{"formula": "Al0.6Ta0.4O1.9 gate dielectric on ML WSe2", "xc": "dielectric-dependent PBE0", "remark": "a learned potential made the glass; this method failed its lab check", "calculated E_g,ins [eV]": 6.488}
{"formula": "MgSrO2 gate dielectric on ML WSe2", "xc": "dielectric-dependent PBE0", "remark": "a learned potential made the glass; this method failed its lab check", "calculated E_g,ins [eV]": 4.920}
{"formula": "ZrO2 gate dielectric on GaAs", "xc": "dielectric-dependent PBE0", "remark": "a learned potential made the glass; this method failed its lab check", "calculated E_g,ins [eV]": 5.448}
{"formula": "amorphous Mg0.6Lu0.4O1.2 on 4H-SiC", "xc": "dielectric-dependent PBE0", "remark": "a learned potential made the glass", "calculated E_g,ins [eV]": 5.548}
{"formula": "Al0.8Ca0.2O1.4 gate dielectric on GaP", "xc": "dielectric-dependent PBE0", "remark": "a learned potential made the glass; this method failed its lab check", "calculated E_g,ins [eV]": 6.984}
{"formula": "amorphous CaO on Si3Ge", "xc": "dielectric-dependent PBE0", "remark": "a learned potential made the glass; this method failed its lab check", "calculated E_g,ins [eV]": 4.768}
{"formula": "LaTaO4 gate dielectric on GaSb", "xc": "dielectric-dependent PBE0", "remark": "a learned potential made the glass; this method failed its lab check", "calculated E_g,ins [eV]": 5.797}
{"formula": "amorphous Al0.7Tm0.3O1.5 on monolayer WSe2", "xc": "dielectric-dependent PBE0", "remark": "a learned potential made the glass; this method failed its lab check; 4f levels left out", "calculated E_g,ins [eV]": 6.552}
{"formula": "Hf0.9Be0.1O1.9 gate dielectric on 4H-SiC", "xc": "dielectric-dependent PBE0", "remark": "a learned potential made the glass", "calculated E_g,ins [eV]": 6.090}
{"formula": "amorphous Ti0.8B0.2O1.63N0.18 on SiGe", "xc": "dielectric-dependent PBE0", "remark": "a learned potential made the glass; this method failed its lab check", "calculated E_g,ins [eV]": 4.223}
{"formula": "Sc0.6Ca0.4O1.3 gate dielectric on 4H-SiC", "xc": "dielectric-dependent PBE0", "remark": "a learned potential made the glass", "calculated E_g,ins [eV]": 5.654}
{"formula": "Ti0.2Hf0.8O2 gate dielectric on 4H-SiC", "xc": "dielectric-dependent PBE0", "remark": "a learned potential made the glass", "calculated E_g,ins [eV]": 5.593}
{"formula": "amorphous Hf0.6Ta0.4O2.2 on GaN", "xc": "dielectric-dependent PBE0", "remark": "a learned potential made the glass", "calculated E_g,ins [eV]": 5.909}
{"formula": "Al0.6Sc0.4O1.5 gate dielectric on GaN", "xc": "dielectric-dependent PBE0", "remark": "a learned potential made the glass", "calculated E_g,ins [eV]": 6.516}
{"formula": "La0.5Ta0.5O1.71N0.19 gate dielectric on InAs", "xc": "dielectric-dependent PBE0", "remark": "a learned potential made the glass; this method failed its lab check", "calculated E_g,ins [eV]": 4.931}
{"formula": "Zn0.7Sc0.3O1.15 gate dielectric on 4H-SiC", "xc": "dielectric-dependent PBE0", "remark": "a learned potential made the glass", "calculated E_g,ins [eV]": 3.997}
{"formula": "Zr0.1Hf0.9O2 gate dielectric on 4H-SiC", "xc": "dielectric-dependent PBE0", "remark": "a learned potential made the glass", "calculated E_g,ins [eV]": 6.125}
{"formula": "Ge0.6Ga0.4O1.8 gate dielectric on 4H-SiC", "xc": "dielectric-dependent PBE0", "remark": "a learned potential made the glass", "calculated E_g,ins [eV]": 5.890}
{"formula": "Ho0.9Ga0.1O1.5 gate dielectric on 3C-SiC", "xc": "dielectric-dependent PBE0", "remark": "a learned potential made the glass; this method failed its lab check; 4f levels left out", "calculated E_g,ins [eV]": 5.516}
{"formula": "La0.8Sc0.2O1.09N0.27 gate dielectric on GaN", "xc": "dielectric-dependent PBE0", "remark": "a learned potential made the glass", "calculated E_g,ins [eV]": 3.640}
{"formula": "YN0.27O1.09 gate dielectric on ML WSe2", "xc": "dielectric-dependent PBE0", "remark": "a learned potential made the glass; this method failed its lab check", "calculated E_g,ins [eV]": 3.799}
{"formula": "Ga0.6Ta0.4O1.9 gate dielectric on Si", "xc": "dielectric-dependent PBE0", "remark": "a learned potential made the glass; this method failed its lab check", "calculated E_g,ins [eV]": 5.892}
{"formula": "Ga2O3 gate dielectric on SiGe", "xc": "dielectric-dependent PBE0", "remark": "a learned potential made the glass; this method failed its lab check", "calculated E_g,ins [eV]": 4.686}
{"formula": "Sr0.9Hf0.1O1.1 gate dielectric on Si", "xc": "dielectric-dependent PBE0", "remark": "a learned potential made the glass; this method failed its lab check", "calculated E_g,ins [eV]": 4.348}
{"formula": "Ti0.6Y0.4O1.8 gate dielectric on ML WS2", "xc": "dielectric-dependent PBE0", "remark": "a learned potential made the glass; this method failed its lab check", "calculated E_g,ins [eV]": 5.087}
{"formula": "amorphous HfO2 on 3C-SiC", "xc": "dielectric-dependent PBE0", "remark": "a learned potential made the glass; this method failed its lab check", "calculated E_g,ins [eV]": 6.231}
{"formula": "Be0.6Y0.4O1.2 gate dielectric on GaN", "xc": "dielectric-dependent PBE0", "remark": "a learned potential made the glass", "calculated E_g,ins [eV]": 6.712}
{"formula": "Si0.8In0.2O1.16N0.5 gate dielectric on 4H-SiC", "xc": "dielectric-dependent PBE0", "remark": "a learned potential made the glass", "calculated E_g,ins [eV]": 5.258}
{"formula": "amorphous Si0.8Ta0.2O1.8N0.2 on 4H-SiC", "xc": "dielectric-dependent PBE0", "remark": "a learned potential made the glass", "calculated E_g,ins [eV]": 7.414}
{"formula": "ZrN0.52O1.22 gate dielectric on Si", "xc": "dielectric-dependent PBE0", "remark": "a learned potential made the glass; this method failed its lab check", "calculated E_g,ins [eV]": 3.942}
{"formula": "La0.6Dy0.4O1.5 gate dielectric on 4H-SiC", "xc": "dielectric-dependent PBE0", "remark": "a learned potential made the glass; 4f levels left out", "calculated E_g,ins [eV]": 5.270}
{"formula": "amorphous Hf0.9Si0.1O2 on Si3Ge", "xc": "dielectric-dependent PBE0", "remark": "a learned potential made the glass; this method failed its lab check", "calculated E_g,ins [eV]": 6.480}